{"compound": "α-Al2O3", "space_group": "R-3c", "system": "interstitial Fe, charge +3, spin 1/2, about Ci symmetry, nucleus: Al with 6 O at 1.80 to 2.10 Å, 2.85 Å from the atom with the most spin, mean of 2 alike, the lower in isotropic coupling's size of 2 such", "method": "r2SCAN on HSE06 geometries", "remark": "the isotropic part lacks core polarization", "isotropic hyperfine parameter a for ²⁷Al [MHz]": 2.50, "²⁷Al anisotropic hyperfine constant b (A∥ = a + 2b) [MHz]": 1.01}